Relaxed structures from a DFT study of a Si dangling bond (backed by two Ge and one O) near the interface of HfO2/SiO2 on Si0.75Ge0.25(001) strained to Si

They can include metastable forms and reference structures, such as a clean host or a free molecule. Learned potentials proposed many of the starting structures, and made any amorphous part.

A reaction's end (FGe22H4Hf33O130Si100, net moment 1 μB), relaxed in r2SCAN:
290
Lattice="10.8885 0 0 0 10.8885 0 1.0626 -0.3853 38.1647" pbc="T T T"
O 2.835 2.766 0.088
O 8.313 8.13 0.138
Si 4.049 3.853 0.239
Si 9.479 9.264 0.211
Si 1.584 1.752 0.338
Si 1.992 7.05 0.309
Si 4.077 9.404 0.278
Si 7.202 6.98 0.41
Si 7.502 1.797 0.492
Si 9.136 3.57 0.497
Si 0.239 8.13 1.514
Si 8.514 0.047 1.641
Ge 2.813 0.062 1.552
Si 5.676 2.763 1.618
Si 3.069 5.5 1.649
Ge 5.586 8.178 1.64
Ge 8.295 5.386 1.743
Ge 0.059 2.754 1.777
Si 4.29 1.37 2.948
Ge 1.554 4.207 3.008
Si 9.801 6.783 2.974
Si 1.513 9.513 2.981
Ge 7.018 9.613 2.976
Si 6.911 4.085 3.144
Si 4.331 6.797 3.122
Si 9.762 1.288 3.184
Si 5.609 0.036 4.382
Ge 2.928 2.731 4.367
Si 8.341 2.708 4.437
Si 0.198 5.503 4.444
Si 2.909 8.195 4.378
Ge 8.397 8.156 4.357
Si 5.645 5.463 4.525
Si 0.251 10.837 4.48
Si 1.583 1.362 5.811
Si 6.97 1.363 5.763
Si 4.252 4.099 5.797
Si 9.73 4.091 5.788
Si 1.562 6.85 5.764
Si 7.036 6.825 5.832
Si 4.282 9.543 5.777
Si 9.734 9.515 5.786
Ge 8.349 -0.001 7.147
Si 2.961 0.037 7.174
Si 0.204 2.727 7.168
Ge 5.606 2.712 7.156
Ge 2.9 5.477 7.171
Si 8.405 5.468 7.179
Ge 11.064 8.143 7.18
Si 5.652 8.189 7.174
Si 9.731 1.366 8.535
Ge 6.994 4.116 8.549
Si 4.287 1.365 8.597
Si 1.537 4.1 8.558
Si 4.311 6.815 8.555
Si 9.718 6.794 8.608
Si 7.002 9.53 8.572
Ge 1.564 9.563 8.551
Si 5.684 0.022 9.944
Si 11.031 -0.003 9.92
Si 2.942 2.788 9.911
Ge 8.352 2.696 9.958
Si 11.089 5.442 9.959
Si 5.626 5.464 9.954
Ge 2.956 8.17 9.965
Si 8.355 8.178 9.953
Si 1.546 1.391 11.143
Si 9.695 4.108 11.296
Si 1.555 6.8 11.337
Si 6.979 6.824 11.299
Si 4.366 9.556 11.299
Si 6.995 1.338 11.406
Si 4.303 4.108 11.367
Si 9.689 9.538 11.362
Ge 2.951 0.101 12.52
Ge 11.049 2.653 12.557
Si 2.969 5.527 12.714
Ge 8.326 5.468 12.706
Si 11.089 8.174 12.692
Si 8.329 -0.03 12.809
Si 5.654 2.725 12.773
Ge 5.675 8.184 12.76
Ge 1.556 4.065 13.898
Si 1.638 9.589 13.887
Si 4.28 1.323 14.089
Si 9.761 1.312 14.078
Si 9.737 6.841 14.09
Si 6.977 4.094 14.174
Si 4.229 6.903 14.198
Ge 7.027 9.517 14.362
Si 2.633 2.494 15.243
Si 10.912 5.204 15.247
Si 0.538 0.168 15.313
Si 8.704 2.96 15.334
Si 3.249 8.76 15.366
Si 5.045 10.409 15.415
Si 5.831 5.75 15.46
Si 8.245 7.825 15.638
O 1.562 1.367 15.756
O 9.81 4.093 15.814
O 7.055 6.741 15.899
H 0.793 5.813 16.352
O 3.062 3.296 16.588
O 8.168 2.184 16.671
O 11.177 10.235 16.718
H 5.283 -0.046 16.822
O 2.462 8.637 16.835
O 5.106 5.401 16.881
O 8.892 8.065 17.134
Si 1.264 9.351 17.691
Si 2.589 3.369 18.133
O 6.468 3.542 18.055
Si 7.852 2.707 18.17
O 1.063 3.961 18.243
O 10.026 5.896 18.169
Si 5.307 4.644 18.285
Si 9.778 7.485 18.372
O 11.21 8.238 18.393
O 9.22 3.454 18.664
O 2.682 1.889 18.752
O 3.821 4.21 18.805
Si 10.497 4.476 18.817
O 1.952 10.254 18.846
O 7.442 1.49 19.127
O 5.943 5.568 19.456
Si 2.06 0.746 19.691
O 8.993 7.723 19.8
O 0.558 1.271 20.051
O 6.663 10.06 20.143
Si 7.525 0.537 20.416
O 10.723 4.723 20.388
O 9.121 0.249 20.604
O 2.92 0.556 21.041
Si 6.38 5.177 20.969
Si 10.385 1.024 21.218
O 7.825 4.52 21.241
Si 9.188 7.979 21.393
Hf 5.994 8.787 21.471
O 5.277 4.144 21.597
O 6.377 6.649 21.674
O 10.357 8.945 21.747
O 7.066 1.202 21.807
O 3.243 5.741 21.822
Hf 9.71 4.454 21.995
O 4.143 8.215 22.048
O 10.023 2.406 22.065
O 9.316 6.569 22.247
O 7.848 8.56 22.221
O 2.842 3.125 22.326
O 1.543 7.685 22.304
Si 3.879 4.348 22.352
O 11.044 0.272 22.496
Si 3.004 7.168 22.528
O 5.389 10.261 22.734
Hf 3.137 1.021 22.952
O 11.285 4.801 23.311
Hf 0.685 9.22 23.283
O 2.576 9.939 23.449
Hf 7.574 6.624 23.498
Hf 6.569 0.837 23.696
O 4.894 1.945 23.742
O 1.583 1.802 23.902
O 3.83 4.583 24.01
O 6.461 4.995 23.979
Hf 10.426 1.531 24.118
O 8.851 4.849 24.114
O 8.397 1.97 24.166
O 3.336 7.187 24.203
O 5.871 7.599 24.205
Hf 1.836 3.815 24.34
Hf 4.431 9.175 24.278
O 11.452 7.809 24.814
Hf 10.418 6.015 24.902
O 10.618 10.588 24.884
O 8.718 7.433 24.957
Hf 5.029 5.907 25.144
O 6.206 10.132 25.052
O 3.704 0.327 25.209
Hf 7.49 3.592 25.172
O 10.989 3.063 25.422
O 1.371 5.465 25.632
O 6.569 1.656 25.707
Hf 4.532 2.187 25.883
O 2.707 3 26.071
O 5.575 3.997 26.087
Hf 2.147 7.302 26.166
O 3.701 8.758 26.177
O 6.687 6.255 26.489
O 3.754 6.008 26.671
O 8.591 9.746 26.683
O 9.783 5.979 26.777
Hf 6.806 -0.27 26.918
Hf 10.507 10.413 26.937
O 1.44 0.763 27.002
Hf 8.286 7.562 26.953
O 1.258 9.103 27.014
Hf 3.006 10.461 27.044
O 7.976 3.744 27.067
O 9.905 1.443 27.182
Hf 0.93 2.706 27.327
O 4.67 0.873 27.509
O 6.478 8.799 27.724
Hf 6.492 4.902 28.059
O 1.938 6.891 28.225
O 9.952 7.918 28.199
O 7.249 1.112 28.349
O 10.37 3.899 28.367
Hf 8.854 2.483 28.522
O 2.218 3.796 28.495
O 4.893 3.643 28.612
Hf 3.368 5.463 28.656
O 8.014 6.141 28.715
Hf 9.949 5.84 28.928
O 5.214 6.382 29.016
O 2.773 9.672 28.995
O 10.596 10.322 29.015
Hf 0.818 8.498 29.123
Hf 5.581 1.849 29.366
O 0.921 1.86 29.483
O 7.28 3.447 29.572
Hf 5.759 8.323 29.566
O 5.383 10.472 29.811
O 3.712 1.482 30.065
O 11.098 6.921 30.274
O 9.267 1.869 30.419
Hf 2.348 2.958 30.377
O 7.403 8.2 30.497
O 2.961 5.08 30.558
Hf 10.878 0.498 30.713
Hf 3.558 10.333 30.655
O 9.529 4.671 30.91
O 0.931 9.38 31.011
O 4.432 8.497 31.103
O 5.835 2.45 31.414
Hf 7.926 3.234 31.552
O 1.903 0.937 31.742
O 1.055 3.718 31.797
Si 10.58 4.524 32.124
Si 7.765 8.397 32.062
O 7.047 4.897 32.231
O 3.478 3.322 32.275
O 9.23 7.844 32.316
Hf 11.228 7.885 32.305
O 7.543 9.954 32.411
O 9.938 0.132 32.458
O 2.425 7.233 32.453
Hf 2.541 5.216 32.62
Si 4.821 2.558 32.687
O 7.82 1.696 32.788
O 11.251 5.829 32.79
O 3.026 9.829 32.778
O 6.571 7.576 32.885
Si 8.452 0.245 33.073
Si 2.65 0.468 33.118
O 4.255 1.03 33.084
O 4.738 5.992 33.119
O 9.761 3.598 33.221
Si 6.389 5.946 33.236
Hf 4.107 8.024 33.198
H 5.032 -0.223 33.759
O 5.434 3.278 34.012
O 11.195 8.725 34.102
F 5.262 9.779 34.097
O 1.886 0.789 34.463
O 2.453 5.168 34.585
O 8.272 0.048 34.693
O 7.187 5.822 34.655
Si 9.97 3.433 34.881
O 3.398 7.596 35.007
O 11.498 2.891 35.227
O 8.778 2.494 35.408
O 9.629 4.905 35.436
O 9.249 7.462 35.397
O 3.484 2.512 35.49
Si 5.11 2.77 35.544
Si 10.751 8.122 35.523
Si 1.94 1.961 35.594
Si 8.48 6.054 35.62
Si 2.426 6.42 35.605
Si 7.807 1.217 35.706
O 6.185 1.527 35.653
O 11.802 6.942 35.873
O 5.453 3.759 36.794
O 10.819 9.189 36.78
O 1.844 1.263 37.053
O 2.833 5.852 37.079
O 7.859 5.979 37.119
O 8.125 0.759 37.212
H 10.702 3.622 37.347
O 4.01 7.913 38.01

A reaction's end (FGe22H4Hf33O130Si100, net moment 1 μB), relaxed in r2SCAN:
290
Lattice="10.8885 0 0 0 10.8885 0 1.0626 -0.3853 38.1647" pbc="T T T"
O 2.837 2.749 0.097
O 8.369 8.053 0.125
Si 4.039 3.852 0.24
Si 9.475 9.246 0.207
Si 1.585 1.737 0.329
Si 1.988 7.031 0.322
Si 7.222 6.947 0.413
Si 4.077 9.35 0.354
Si 7.538 1.926 0.461
Si 9.196 3.639 0.486
H 7.028 10.546 0.753
Si 0.246 8.136 1.523
Si 8.349 10.858 1.544
Ge 2.822 0.049 1.552
Si 5.687 2.781 1.624
Si 3.046 5.47 1.665
Ge 5.618 8.142 1.673
Ge 10.935 2.708 1.782
Ge 8.307 5.386 1.785
Si 4.318 1.345 2.943
Ge 1.553 4.152 3.025
Si 9.826 6.776 2.998
Si 1.52 9.511 2.99
Si 4.323 6.773 3.127
Ge 7.038 9.518 3.092
Si 9.69 1.258 3.166
Si 6.91 4.082 3.166
Si 5.612 0.007 4.407
Ge 2.947 2.693 4.377
Ge 8.436 8.095 4.442
Si 2.908 8.178 4.388
Si 8.326 2.691 4.452
Si 0.208 5.467 4.455
Si 5.638 5.452 4.543
Si 0.221 10.825 4.463
Si 1.574 1.335 5.808
Si 6.971 1.338 5.784
Si 4.258 4.072 5.811
Si 9.729 4.065 5.8
Si 1.569 6.822 5.775
Si 4.277 9.52 5.797
Si 9.757 9.498 5.821
Si 7.033 6.784 5.874
Si 2.95 0.013 7.184
Ge 8.356 -0.022 7.167
Si 0.208 2.704 7.175
Ge 5.609 2.689 7.175
Si 8.406 5.429 7.208
Ge 2.907 5.453 7.185
Ge 11.082 8.118 7.202
Si 5.654 8.17 7.196
Si 4.282 1.342 8.606
Si 9.739 1.344 8.551
Si 1.54 4.077 8.569
Ge 6.998 4.082 8.577
Si 4.316 6.79 8.572
Si 9.722 6.771 8.622
Ge 1.575 9.537 8.576
Si 7.007 9.51 8.589
Si 11.036 -0.026 9.936
Si 2.944 2.767 9.924
Si 5.685 0.003 9.956
Ge 8.36 2.667 9.98
Si 5.632 5.44 9.971
Si 11.093 5.42 9.973
Ge 2.966 8.146 9.986
Si 8.36 8.156 9.968
Si 1.551 1.369 11.158
Si 9.701 4.086 11.311
Si 6.984 6.802 11.314
Si 4.374 9.536 11.315
Si 6.999 1.313 11.423
Si 4.306 4.086 11.382
Si 1.56 6.778 11.352
Si 9.694 9.517 11.378
Ge 2.957 0.08 12.534
Ge 11.056 2.632 12.572
Ge 8.333 5.448 12.719
Si 2.975 5.506 12.728
Si 11.095 8.154 12.706
Si 8.334 -0.053 12.826
Si 5.659 2.704 12.787
Ge 5.683 8.165 12.775
Ge 1.562 4.045 13.911
Si 1.643 9.569 13.902
Si 4.287 1.304 14.103
Si 9.766 1.292 14.092
Si 9.743 6.822 14.103
Si 6.982 4.076 14.186
Si 4.235 6.885 14.21
Ge 7.033 9.496 14.378
Si 0.544 0.151 15.327
Si 2.64 2.477 15.257
Si 8.71 2.943 15.346
Si 10.919 5.186 15.258
Si 3.256 8.743 15.38
Si 5.052 10.39 15.429
Si 5.837 5.733 15.472
Si 8.252 7.806 15.65
O 1.569 1.349 15.769
O 9.816 4.076 15.825
O 7.065 6.72 15.913
H 0.801 5.796 16.362
O 3.07 3.282 16.599
O 8.173 2.171 16.684
O 11.186 10.219 16.733
H 5.29 -0.066 16.837
O 5.107 5.388 16.889
O 2.472 8.623 16.851
O 8.901 8.053 17.143
Si 1.274 9.338 17.707
Si 2.597 3.357 18.144
O 6.478 3.538 18.067
Si 7.859 2.699 18.181
O 10.032 5.884 18.177
O 1.071 3.95 18.252
Si 5.313 4.636 18.296
Si 9.787 7.473 18.383
O 11.22 8.223 18.405
O 9.23 3.443 18.675
O 2.689 1.877 18.762
O 3.828 4.198 18.816
Si 10.506 4.466 18.827
O 1.96 10.242 18.861
O 7.445 1.484 19.138
O 5.948 5.567 19.462
Si 2.066 0.736 19.703
O 9.002 7.717 19.809
O 0.565 1.262 20.062
O 6.666 10.058 20.156
Si 7.53 0.533 20.427
O 10.734 4.718 20.397
O 9.127 0.245 20.611
Si 6.39 5.18 20.975
O 2.927 0.553 21.053
Si 10.388 1.021 21.228
O 7.835 4.522 21.244
Si 9.2 7.98 21.401
Hf 6 8.789 21.489
O 5.288 4.147 21.605
O 6.388 6.652 21.679
O 7.076 1.201 21.818
O 3.254 5.746 21.831
O 10.372 8.944 21.751
Hf 9.718 4.452 22.002
O 4.147 8.22 22.044
O 10.03 2.406 22.07
O 7.862 8.561 22.229
O 2.856 3.129 22.334
O 9.328 6.57 22.255
O 1.549 7.684 22.32
Si 3.891 4.354 22.36
O 11.042 0.27 22.509
Si 3.014 7.174 22.537
O 5.391 10.27 22.748
Hf 3.152 1.022 22.962
O 11.294 4.803 23.314
Hf 0.694 9.224 23.293
Hf 7.585 6.629 23.504
O 2.585 9.943 23.462
Hf 6.581 0.84 23.707
O 4.907 1.951 23.753
O 1.592 1.803 23.902
O 3.842 4.59 24.017
O 6.471 5 23.985
Hf 10.436 1.529 24.13
O 8.862 4.855 24.12
O 8.41 1.973 24.175
O 3.349 7.199 24.212
O 5.881 7.61 24.202
Hf 1.847 3.818 24.34
Hf 4.439 9.185 24.297
O 11.463 7.82 24.828
Hf 10.432 6.025 24.899
O 10.636 10.591 24.903
O 8.733 7.447 24.954
Hf 5.041 5.916 25.148
O 6.22 10.139 25.063
O 3.718 0.33 25.222
Hf 7.504 3.598 25.178
O 11.002 3.065 25.425
O 1.382 5.472 25.632
O 6.583 1.664 25.716
Hf 4.545 2.192 25.889
O 2.719 3.002 26.066
O 5.589 4.005 26.097
Hf 2.157 7.309 26.175
O 3.718 8.764 26.197
O 6.701 6.267 26.485
O 3.762 6.017 26.672
O 8.602 9.765 26.689
O 9.793 5.99 26.773
Hf 6.817 -0.252 26.929
Hf 8.299 7.582 26.949
O 1.456 0.767 27.013
O 1.284 9.113 27.033
Hf 10.521 10.41 26.957
O 7.999 3.753 27.069
Hf 3.021 10.467 27.069
O 9.925 1.444 27.198
Hf 0.943 2.708 27.323
O 4.694 0.882 27.518
O 6.497 8.808 27.726
Hf 6.512 4.911 28.055
O 1.945 6.896 28.234
O 9.977 7.944 28.18
O 7.269 1.127 28.36
O 10.394 3.908 28.361
Hf 8.88 2.491 28.539
O 2.245 3.789 28.481
O 4.907 3.662 28.619
Hf 3.382 5.469 28.656
O 8.026 6.169 28.708
Hf 9.96 5.851 28.912
O 5.228 6.383 29.011
O 2.777 9.711 29.03
O 10.623 10.329 29.041
Hf 0.839 8.508 29.142
Hf 5.601 1.876 29.371
O 0.934 1.861 29.505
O 7.302 3.466 29.566
Hf 5.768 8.321 29.559
O 5.413 10.477 29.826
O 3.733 1.5 30.061
O 11.071 6.937 30.276
O 9.289 1.884 30.434
Hf 2.364 2.966 30.359
O 2.912 5.114 30.543
O 7.384 8.194 30.535
Hf 10.905 0.489 30.746
Hf 3.608 10.354 30.685
O 9.538 4.677 30.878
O 0.93 9.36 31.05
O 4.406 8.464 31.06
O 5.849 2.51 31.402
Hf 7.932 3.244 31.554
O 1.95 0.855 31.763
O 1.055 3.692 31.797
Si 10.579 4.513 32.093
Si 7.713 8.396 32.105
O 3.497 3.378 32.231
O 7.074 4.927 32.234
Hf 11.167 7.871 32.305
O 9.884 0.087 32.434
O 2.395 7.215 32.43
O 9.175 7.835 32.367
O 7.465 9.943 32.476
Hf 2.515 5.186 32.617
Si 4.829 2.604 32.676
O 7.804 1.697 32.772
O 11.238 5.814 32.774
O 6.501 7.585 32.922
O 3.215 9.837 32.866
Si 8.41 0.241 33.078
O 4.262 1.12 33.051
O 4.72 5.942 33.101
Hf 4.055 7.951 33.136
Si 2.75 0.476 33.152
O 9.753 3.595 33.185
Si 6.37 5.932 33.251
O 5.426 3.332 34.01
O 11.19 8.715 34.099
O 1.917 0.778 34.465
O 2.435 5.178 34.582
O 8.268 0.077 34.703
O 7.176 5.827 34.668
Si 9.971 3.446 34.846
O 3.407 7.593 34.988
O 11.488 2.879 35.204
O 8.75 2.547 35.35
O 9.649 4.926 35.396
O 9.241 7.467 35.407
O 3.471 2.544 35.487
Si 5.099 2.797 35.534
Si 10.747 8.123 35.526
O 6.179 1.567 35.65
Si 1.94 1.962 35.583
Si 8.483 6.051 35.618
Si 2.428 6.428 35.605
Si 7.795 1.27 35.685
O 11.806 6.953 35.879
O 5.429 3.777 36.799
O 10.816 9.189 36.78
O 1.84 1.272 37.047
O 2.834 5.857 37.078
O 7.88 5.938 37.125
O 8.164 0.887 37.194
F 5.809 9.557 37.193
H 10.785 3.731 37.356
O 4.048 7.868 38.036

A reaction's end (FGe22H4Hf33O130Si100, net moment 1 μB), relaxed in r2SCAN:
290
Lattice="10.8885 0 0 0 10.8885 0 1.0626 -0.3853 38.1647" pbc="T T T"
O 2.819 2.763 0.095
O 8.297 8.135 0.138
Si 4.031 3.853 0.232
Si 9.463 9.269 0.212
Si 1.566 1.752 0.344
Si 1.969 7.048 0.316
Si 4.057 9.399 0.277
Si 7.185 6.986 0.413
Si 7.495 1.81 0.529
Si 9.126 3.581 0.516
Si 0.222 8.136 1.521
Ge 2.798 0.061 1.555
Si 5.656 2.774 1.63
Si 3.056 5.5 1.649
Ge 5.57 8.183 1.643
Si 8.506 0.048 1.656
Ge 0.05 2.759 1.788
Ge 8.278 5.397 1.753
Si 4.274 1.371 2.952
Ge 1.545 4.211 3.015
Si 9.786 6.791 2.982
Si 1.498 9.517 2.989
Ge 7.004 9.614 2.983
Si 4.316 6.8 3.125
Si 9.753 1.293 3.195
Si 6.895 4.093 3.153
Si 5.596 0.041 4.387
Ge 2.916 2.734 4.375
Si 8.328 2.714 4.443
Si 0.186 5.508 4.45
Si 2.896 8.198 4.382
Ge 8.383 8.161 4.367
Si 0.242 -0.046 4.49
Si 5.631 5.471 4.534
Si 1.573 1.367 5.821
Si 6.957 1.368 5.769
Si 4.24 4.103 5.804
Si 9.718 4.096 5.794
Si 7.023 6.831 5.841
Si 1.55 6.854 5.771
Si 4.269 9.547 5.782
Si 9.722 9.52 5.794
Si 2.951 0.042 7.182
Ge 8.337 0.005 7.154
Ge 5.596 2.717 7.162
Si 11.081 2.733 7.175
Ge 2.888 5.482 7.177
Si 8.394 5.473 7.186
Ge 11.053 8.149 7.187
Si 5.64 8.195 7.182
Si 9.72 1.371 8.542
Si 4.277 1.37 8.604
Si 1.526 4.105 8.565
Ge 6.984 4.121 8.556
Si 4.3 6.82 8.561
Si 9.708 6.799 8.615
Si 6.991 9.536 8.579
Ge 1.554 9.568 8.558
Si 11.021 0.003 9.926
Si 2.932 2.794 9.917
Si 5.675 0.028 9.951
Ge 8.342 2.701 9.966
Si 11.079 5.448 9.966
Si 5.617 5.469 9.96
Ge 2.946 8.176 9.972
Si 8.345 8.184 9.959
Si 1.537 1.396 11.149
Si 9.686 4.113 11.303
Si 1.546 6.806 11.344
Si 6.969 6.83 11.305
Si 4.357 9.561 11.306
Si 6.986 1.343 11.413
Si 4.294 4.114 11.373
Si 9.68 9.544 11.368
Ge 2.942 0.107 12.526
Ge 11.041 2.659 12.563
Si 2.961 5.533 12.72
Ge 8.318 5.475 12.711
Si 11.081 8.181 12.698
Si 8.321 -0.024 12.816
Si 5.645 2.731 12.779
Ge 5.666 8.19 12.767
Ge 1.548 4.071 13.903
Si 1.63 9.595 13.894
Si 4.272 1.329 14.095
Si 9.754 1.318 14.084
Si 9.729 6.848 14.095
Si 6.968 4.101 14.179
Si 4.221 6.908 14.205
Ge 7.019 9.523 14.369
Si 2.626 2.502 15.249
Si 0.531 0.176 15.32
Si 8.697 2.968 15.338
Si 10.905 5.212 15.251
Si 3.241 8.766 15.372
Si 5.037 10.415 15.42
Si 5.824 5.756 15.468
Si 8.239 7.831 15.644
O 1.554 1.375 15.764
O 9.803 4.101 15.818
O 7.049 6.748 15.905
H 0.786 5.821 16.356
O 3.058 3.306 16.593
O 8.161 2.193 16.675
O 11.171 10.243 16.726
H 5.274 -0.042 16.828
O 2.455 8.643 16.842
O 5.103 5.409 16.89
O 8.886 8.069 17.141
Si 1.258 9.359 17.698
Si 2.587 3.376 18.138
O 6.467 3.551 18.068
Si 7.85 2.715 18.175
O 10.024 5.902 18.177
O 1.061 3.968 18.25
Si 5.305 4.652 18.295
Si 9.773 7.491 18.379
O 11.203 8.246 18.4
O 9.22 3.46 18.67
O 2.683 1.895 18.753
O 3.818 4.216 18.812
Si 10.496 4.482 18.825
O 1.948 10.26 18.852
O 7.443 1.494 19.128
O 5.938 5.577 19.467
Si 2.06 0.754 19.694
O 8.989 7.728 19.808
O 0.561 1.283 20.056
O 6.668 10.065 20.146
Si 7.53 0.542 20.417
O 10.721 4.729 20.396
O 9.126 0.254 20.604
O 2.921 0.565 21.044
Si 6.381 5.184 20.978
Si 10.387 1.03 21.222
O 7.826 4.527 21.247
Si 9.188 7.985 21.401
Hf 5.997 8.795 21.476
O 5.281 4.149 21.609
O 6.379 6.655 21.686
O 7.074 1.21 21.807
O 3.249 5.747 21.832
O 10.36 8.948 21.751
Hf 9.71 4.46 22.003
O 10.024 2.412 22.071
O 4.148 8.222 22.057
O 7.85 8.568 22.23
O 2.843 3.135 22.335
O 9.316 6.576 22.256
O 1.548 7.691 22.31
Si 3.884 4.355 22.363
O 11.046 0.277 22.499
Si 3.01 7.175 22.537
O 5.391 10.272 22.735
Hf 3.137 1.026 22.955
O 11.284 4.81 23.318
Hf 0.688 9.224 23.286
Hf 7.576 6.631 23.509
O 2.578 9.946 23.454
Hf 6.573 0.849 23.694
O 4.896 1.954 23.739
O 1.583 1.807 23.906
O 3.835 4.588 24.022
O 6.467 5 23.998
Hf 10.426 1.538 24.121
O 8.853 4.857 24.124
O 8.4 1.982 24.173
O 3.341 7.193 24.211
O 5.876 7.605 24.221
Hf 1.836 3.822 24.344
Hf 4.437 9.185 24.285
O 11.451 7.815 24.819
Hf 10.419 6.021 24.913
O 10.613 10.592 24.885
O 8.719 7.441 24.97
O 6.221 10.144 25.046
O 3.716 0.331 25.211
Hf 7.494 3.601 25.191
Hf 5.035 5.913 25.16
O 10.988 3.068 25.426
O 1.372 5.471 25.639
O 6.572 1.669 25.708
Hf 4.532 2.198 25.873
O 2.707 3.004 26.07
O 5.576 4.002 26.108
Hf 2.156 7.309 26.166
O 3.706 8.769 26.18
O 6.691 6.265 26.516
O 3.76 6.019 26.68
O 8.589 9.746 26.703
O 9.769 5.98 26.788
Hf 6.812 -0.249 26.913
Hf 10.513 10.413 26.934
O 1.443 0.767 27.002
Hf 8.291 7.572 26.966
O 1.272 9.113 27.014
O 7.977 3.757 27.089
Hf 3.015 10.469 27.057
O 9.901 1.442 27.184
Hf 0.935 2.71 27.33
O 4.67 0.9 27.511
O 6.434 8.837 27.726
Hf 6.502 4.924 28.094
O 1.95 6.9 28.217
O 9.97 7.924 28.192
O 7.244 1.124 28.358
O 10.372 3.903 28.376
Hf 8.857 2.487 28.527
O 2.225 3.803 28.486
O 4.893 3.694 28.66
Hf 3.387 5.474 28.67
O 8.018 6.172 28.756
Hf 9.959 5.847 28.935
O 5.226 6.425 29.048
O 2.806 9.68 29.003
O 10.617 10.321 29.01
Hf 0.845 8.495 29.113
Hf 5.563 1.852 29.373
O 0.908 1.864 29.476
O 7.292 3.451 29.586
Hf 5.759 8.386 29.584
O 5.373 10.514 29.841
O 3.682 1.5 30.058
O 11.115 6.924 30.265
O 9.273 1.849 30.43
Hf 2.331 2.982 30.371
O 7.489 8.455 30.423
O 2.883 5.128 30.544
Hf 10.884 0.485 30.695
Hf 3.54 10.353 30.7
O 9.516 4.663 30.924
O 0.979 9.385 30.991
O 4.449 8.534 31.136
O 5.851 2.403 31.411
Hf 7.931 3.183 31.554
O 1.854 0.923 31.755
O 1.048 3.705 31.82
Si 7.828 8.295 31.978
Si 10.572 4.52 32.136
O 3.525 3.406 32.201
O 9.293 7.838 32.244
O 7.006 4.773 32.281
Hf 11.303 7.895 32.301
O 9.84 -0.048 32.38
O 2.41 7.231 32.436
Hf 2.534 5.226 32.628
Si 4.8 2.55 32.66
O 6.659 7.411 32.662
O 7.449 9.802 32.694
O 7.814 1.619 32.79
O 11.236 5.83 32.791
O 2.981 9.819 32.816
O 4.169 1.077 32.996
Si 8.472 0.219 33.149
Si 2.639 0.472 33.136
O 9.75 3.579 33.227
Si 6.369 5.884 33.225
O 4.727 6.011 33.164
Hf 4.087 8.056 33.262
H 6.578 9.701 33.299
O 5.408 3.245 34.006
F 5.447 9.423 33.962
O 11.177 8.717 34.104
O 1.842 0.797 34.466
O 2.409 5.158 34.593
O 7.155 5.851 34.653
O 8.318 0.057 34.759
Si 9.953 3.447 34.893
O 3.314 7.595 35.03
O 11.473 2.899 35.249
O 8.754 2.515 35.42
O 9.6 4.924 35.423
O 9.205 7.486 35.385
O 3.461 2.499 35.496
Si 5.088 2.748 35.538
Si 10.719 8.12 35.524
Si 1.915 1.958 35.603
Si 8.45 6.07 35.617
Si 2.365 6.404 35.62
Si 7.798 1.239 35.75
O 6.184 1.524 35.675
O 11.735 6.916 35.885
O 5.427 3.75 36.785
O 10.798 9.19 36.778
O 1.818 1.264 37.064
O 2.78 5.845 37.094
O 7.841 5.986 37.12
O 8.123 0.776 37.247
H 10.677 3.627 37.358
O 3.994 7.902 38.01
